DFT results

rhombohedral PtCoO₂ (R3̄m, #166), Mn dopant on a Co site, on 1 of 7 sublattice sites; r2SCAN+rVV10; mean density of states in a window of roughly ±0.4 eV centred on E_F: 0.264 states/eV per atom; spin polarisation near the Fermi level: 32.80 %; cell spin magnetic moment: 3.872 μ_B; largest local spin magnetic moment μ_spin: 3.303 μ_B
orthorhombic BaTeSe (Imm2, #44), neutral Se monovacancy (next to 2 Te), supercell size: 36 atoms; HSE06; mean density of states in a window of roughly ±0.4 eV centred on E_F: 0.132 states/eV per atom
Sr2AgZn (P4/mmm), neutral Ag interstitial, 32-atom cell; GGA-PBEsol; mean density of states in a window of roughly ±0.4 eV centred on E_F: 0.686 states/eV per atom
tetragonal Hf₂MoRu (P4/mmm, #123), Au dopant on a Ru site, on 1 of 8 sublattice sites; GGA-PBEsol; mean density of states in a window of roughly ±0.4 eV centred on E_F: 0.828 states/eV per atom
tetragonal Ca₂Pd₄SnSi₃ (P4̄m2, #115), Ge dopant on a Si site (5-fold site), on 1 of 12 sublattice sites; LDA; mean density of states in a window of roughly ±0.4 eV centred on E_F: 0.475 states/eV per atom
Y2Ni4Ge3Si (P-4m2), Pt substituting for Ni (site 2 of 3), 1 in 16; r²SCAN; mean density of states in a window of roughly ±0.4 eV centred on E_F: 0.494 states/eV per atom
trigonal Zr₆RuTe₂ (P31m, #157); GGA-PBEsol; mean density of states in a window of roughly ±0.4 eV centred on E_F: 0.803 states/eV per atom
hexagonal PtAg₃ (P6̄m2, #187); HSE06; mean density of states in a window of roughly ±0.4 eV centred on E_F: 0.273 states/eV per atom
tetragonal NbFeNiGa (I4̄m2, #119); r²SCAN; mean density of states in a window of roughly ±0.4 eV centred on E_F: 0.589 states/eV per atom
W3SnS7Se (P3m1); GFN1-xTB (tight binding) (remark: doubtful: it relaxed to a cell whose proportions differ from the given one's by over 8%); mean density of states in a window of roughly ±0.4 eV centred on E_F: 0.052 states/eV per atom
tetragonal YScAg₄ (P4/mmm, #123); r2SCAN+SOC; mean density of states in a window of roughly ±0.4 eV centred on E_F: 0.402 states/eV per atom
Sr3Rh2Cu (R-3c), neutral Rh vacancy, 24-atom cell; GGA-PBEsol; mean density of states in a window of roughly ±0.4 eV centred on E_F: 0.571 states/eV per atom
α-cobalt metal (P6₃/mmc, #194), substitutional Sb atom, on 1 of 36 sublattice sites; r2SCAN+rVV10; mean density of states in a window of roughly ±0.4 eV centred on E_F: 0.820 states/eV per atom; spin polarisation near the Fermi level: -65.70 %; largest local spin magnetic moment μ_spin: 1.870 μ_B
Bi7SbP6Se2 (Cm); GGA-PBEsol; mean density of states in a window of roughly ±0.4 eV centred on E_F: 0.397 states/eV per atom; E_mix (ref. Bi₄P₃Se and Sb₄P₃Se, both Pm): 2.635 meV per atom
orthorhombic PdNi₂ (Immm, #71); r²SCAN; mean density of states in a window of roughly ±0.4 eV centred on E_F: 1.174 states/eV per atom; spin polarisation near the Fermi level: -76.53 %; largest local spin magnetic moment μ_spin: 0.853 μ_B
monoclinic La₈RuIrPt₂ (P2/m, #10), neutral Pt monovacancy, supercell size: 24 atoms; r²SCAN; mean density of states in a window of roughly ±0.4 eV centred on E_F: 1.089 states/eV per atom
tetragonal TaCo₂Cu (P4/mmm, #123), Sc dopant on a Ta site, on 1 of 8 sublattice sites; vdW-DF3-opt1 (remark: doubtful: the average over energy may be far from the value at the Fermi level itself, and can even change the other way); mean density of states in a window of roughly ±0.4 eV centred on E_F: 0.593 states/eV per atom
triclinic Y₆Si₂AsTe₃ (P1̄, #2); r2SCAN+D3(BJ)+SOC; mean density of states in a window of roughly ±0.4 eV centred on E_F: 0.224 states/eV per atom
trigonal Hf₂Pd₃In (P3̄m1, #164), Cd dopant on an In site, on 1 of 6 sublattice sites; HSE06; mean density of states in a window of roughly ±0.4 eV centred on E_F: 0.466 states/eV per atom
orthorhombic RhNi₃Si₂ (Pmc2₁, #26); GGA-PBEsol; mean density of states in a window of roughly ±0.4 eV centred on E_F: 0.321 states/eV per atom; shear modulus (VRH average): 76.97 GPa; aggregate Young's modulus Y (VRH): 207.6 GPa; Poisson's ratio (Voigt–Reuss–Hill average): 0.349; polycrystalline longitudinal elastic wave velocity v_l: 6.377 km/s; transverse acoustic velocity v_T in polycrystalline form: 3.074 km/s
padmaite (PdBiSe), neutral interstitial H atom, supercell size: 24 atoms; r2SCAN+SOC; mean density of states in a window of roughly ±0.4 eV centred on E_F: 0.406 states/eV per atom
monoclinic Y₄SbBi₃ (P2/c, #13), neutral Sb monovacancy, supercell size: 32 atoms; r²SCAN (remark: doubtful: the average over energy may be far from the value at the Fermi level itself, and can even change the other way); mean density of states in a window of roughly ±0.4 eV centred on E_F: 0.207 states/eV per atom
cubic Ni₃CuO (Pm3̄m, #221), Cd dopant on a Cu site, on 1 of 8 sublattice sites; OFR2; mean density of states in a window of roughly ±0.4 eV centred on E_F: 1.050 states/eV per atom
rhombohedral CoTeS₂ (R3̄m, #166), P dopant on a S site, P doping level: 7.14%; r2SCAN+rVV10 (remark: doubtful: the cells may differ in a second way, such as a distortion that only some of them made, so their differences needn't come from the stated change); mean density of states in a window of roughly ±0.4 eV centred on E_F: 0.303 states/eV per atom